Computed values

We ran PBEsol on Sc2PAs [R-3m] and found that its bulk modulus B is 98 GPa.

We ran PBEsol on CrIr3 [P6_3/mmc] (+0.75% axial strain in the [0001] direction) and found that its D(E) averaged from about 0.2 eV below to about 0.2 eV above E_F is 0.793 states/eV per atom, its degree of spin polarisation around E_F is 26.15 %, its max. atomic spin moment m_s is 0.697 μB, its MCA energy (positive for easy-axis anisotropy) is -0.093 meV per atom, its K_u is -1.108 MJ/m³ and its orbital moment of the most magnetic element is 0.051 μB.

When Sn2ZrPbO6 [P4mm] (at 5 GPa) is calculated with HSE12, the theoretical min. direct gap is 3.609 eV.

When PtAu15 [P-6m2] is calculated with LAK, the heat of formation is 0.0 eV/atom.

We ran SCAN on HfTi2Si3 [C2] and found that its theoretical E_gap is 0.0 eV.

We ran r2SCAN on Ca2HfTiO6 [I4/m] and found that its mean atomic volume is 12 Å³/atom.

We ran r2SCAN on ScNb2Al4 [I4/mmm] (constrained to the LuNb2Al4 lattice) and found that its theoretical E_gap is 0.0 eV.

We ran TPSS on HfAuF6 [Fm-3m] and found that its D(E) averaged from about 0.2 eV below to about 0.2 eV above E_F is 0.728 states/eV per atom.

We ran HSE06 on Fe3N8 [R-3m] (spins up-up-down) and found that its net magnetic moment μ is 0.1 Bohr magnetons per atom.

When A-Gd2O3 (-0.8% biaxial strain parallel to (11-20)) is calculated with HSE06, the net magnetic moment μ is 2.8 Bohr magnetons per atom.

When Li2CuCl3 [I4/mmm] is calculated with WC, the theoretical E_gap is 1.1 eV.

We ran MACE-MPA-0+D3(BJ) (machine-learned potential) on LiO2Br [P4_2/ncm] (+1.2% biaxial strain parallel to (001)) and found that its mean atomic volume is 14 Å³/atom.

When MnP-type WP [Pnma] is calculated with LDA, the D(E) averaged from about 0.2 eV below to about 0.2 eV above E_F is 0.400 states/eV per atom.

We ran r2SCAN on Ba2Ir3Pt [Cm] and found that its theoretical E_gap is 0.0 eV.

We ran MACE-MPA-0 (machine-learned potential) on ZrFeRhTl [F-43m] and found that its polycrystalline longitudinal sound velocity is 4.225 km s⁻¹, its transverse elastic wave velocity in the polycrystal is 2.041 km s⁻¹ and its elastic Debye temperature θ_D is 265.2 K.

We ran HSE06+D3(BJ) on C10H12N2 [Cc] (at 0.5 GPa) and found that its theoretical E_gap is 3.9 eV.

When Mn5SeTe4 [I-4m2] (on the lattice of Cd5SeTe4) is calculated with LDA, the net magnetic moment μ is 2.5 Bohr magnetons per atom.

We ran HSE06 on CoAu3In2 [Cm] and found that its D(E) averaged from about 0.4 eV below to about 0.4 eV above E_F is 0.290 states/eV per atom, its degree of spin polarisation around E_F is -6.54 % and its max. atomic spin moment m_s is 1.911 μB.

We ran GW (G0W0@PBE) on GaAl2P3 [P3m1] (+1.6% axial strain in the [0001] direction) and found that its theoretical E_gap is 2.2 eV.

We ran r2SCAN on WRu2Pt [Amm2] and found that its theoretical E_gap is 0.0 eV.

When Ti2RuNi2Si5 [I4mm] (I4mm order with 56% unlike pairs) is calculated with r2SCAN+rVV10, the heat of formation is -0.4 eV/atom.

We ran PET-OMat-S (machine-learned potential) on CaAl2As2 [R-3m] and found that its lowest Γ-point phonon frequency excluding acoustic modes (imaginary reported as negative) is 88.91 cm-1.

We ran HSE06 on Pb3C [Cmme] and found that its lowest Γ-point phonon frequency excluding acoustic modes (imaginary reported as negative) is -69.24 cm-1.

We ran vdW-DF on Ti3GaC [Pm-3m] (remark: without LO-TO splitting) and found that its highest phonon wavenumber at q = 0 (without LO–TO splitting) is 659 cm-1.